Q: What does GGA-PBEsol give for Ni₂F₅ in C2/c?
A: The formation energy from the elements is -1.59 eV/atom.

Task: estimate the HISS result for Pt5Pd in P4/mmm.
Answer: mean atomic volume 15.0 A^3/atom

Task: estimate the LAK result for Si₄CSn₂Ge in P1 (Cm order with 100% unlike pairs).
Answer: D(E) averaged from about 0.4 eV below to about 0.4 eV above E_F 0.144 states/eV per atom

Task: estimate the HISS result for Ta6W5Nb in Immm (-1% biaxial strain in the (001) plane).
Answer: mean atomic volume 16.8 A^3/atom

Task: estimate the GW (G₀W₀@r²SCAN) result for C20H12N4S4 in C2/c.
Answer: calculated E_g (direct) 2.699 eV

Q: What does LDA give for TiNiGe in P6̄2m (+0.8% biaxial strain in the (10-10) plane)?
A: The D(E) averaged from about 0.2 eV below to about 0.2 eV above E_F is 0.712 states/eV per atom.

Q: What does MACE-MPA-0 (machine-learned potential) give for Y₂Ir₆Al in C2/m?
A: The B_0 is 165 GPa.

Q: What does PBEsol+DMFT give for CaFeIrGe₂ in I4̄m2 (+1.5% biaxial strain in the (100) plane)?
A: The largest persistent d-electron local moment in the paramagnet is 1.450 Bohr magnetons, the largest instantaneous d-shell moment m_inst is 2.148 Bohr magnetons and the mass enhancement m*/m is 2.498.

Task: estimate the r²SCAN result for Lu₂NO in R3̄m.
Answer: mean atomic volume 13.1 A^3/atom

Task: estimate the optB86b-vdW result for Mn₈Sn in I4/mmm (+2% uniaxial strain along [001], other dimensions held).
Answer: D(E) averaged from about 0.2 eV below to about 0.2 eV above E_F 1.259 states/eV per atom

Task: estimate the GGA-PBEsol result for Mg₂ZnCdSeTe₃ in Pm.
Answer: calculated E_g (direct) 1.412 eV

Task: estimate the rVV10 result for alpha-CF₄ (at 6 GPa).
Answer: conduction-band effective mass 0.66 m_e

Task: estimate the r²SCAN result for Ti₄GaSn in P6̄m2 (+1% biaxial strain in the (0001) plane, other dimensions held).
Answer: avg. NN distance r_NN 2.711 Å, shortest Sn nearest-neighbour distance 2.697 Å and longest Sn–neighbour distance in the first coordination sphere 3.043 Å

Q: What does HSE06 give for BeAs2 in C2/c (at 4 GPa) (remark: doubtful)?
A: The conduction-band effective mass is 0.37 m_e.

Q: What does GGA-PBEsol give for KPrS₂ in R3̄m (remark: doubtful: the cells may be in different spin or electronic states, so their differences needn't come from the stated change)?
A: The D(E) averaged from about 0.2 eV below to about 0.2 eV above E_F is 2.058 states/eV per atom and the Fermi velocity averaged over the Fermi surface is 0.432 10⁵ m/s.

Task: estimate the r²SCAN result for HfHgGa₂ in P4/mmm.
Answer: lowest optical-branch frequency at the BZ center (negative for an imaginary mode) 69.66 cm-1

Q: What does GAM give for Ti2GaC in R3m (+2% uniaxial strain along [1-100], other dimensions held)?
A: The D(E) averaged from about 0.2 eV below to about 0.2 eV above E_F is 0.322 states/eV per atom and the Fermi velocity averaged over the Fermi surface is 4.497 10⁵ m/s.

Q: What does PBEsol+DMFT give for V₃Mn₂ReCo₃Pt₃ in P1̄ (+1.5% biaxial strain in the (100) plane, other dimensions held)?
A: The calculated band-gap energy is 0.00 eV.

As measured, VN (Fm-3m) has a formation enthalpy of -52 kcal/mol, or -1.13 eV/atom (298 K).
Q: What does RPA@PBEsol give for VN in I4/mmm (remark: doubtful: it includes the strain energy of another functional's geometry)?
A: The formation energy from the elements is -1.01 eV/atom.

Q: What does GGA-PBEsol give for AuAlGeSe4 in I-4?
A: The directionally averaged hole effective mass (harmonic mean) is 0.218 m_e, the Voigt–Reuss–Hill shear modulus is 20.94 GPa, the Young's modulus (Voigt–Reuss–Hill average) is 53.51 GPa, the c11 is 56.69 GPa and the c12 is 29.28 GPa.

Task: estimate the rev-vdW-DF2 result for TiTa₂SnSe₈ in P2/m.
Answer: formation energy from the elements -0.76 eV/atom

Task: estimate the OFR2 result for AsSe in Cmc21 (at 4.5 GPa).
Answer: D(E) averaged from about 0.4 eV below to about 0.4 eV above E_F 0.359 states/eV per atom

Task: estimate the LDA result for Li7Au2 in P-31m.
Answer: B_0 39 GPa

Q: What does HSE06 give for Ti₃VAl₂N₂ in P6̄m2?
A: The D(E) averaged from about 0.4 eV below to about 0.4 eV above E_F is 0.367 states/eV per atom.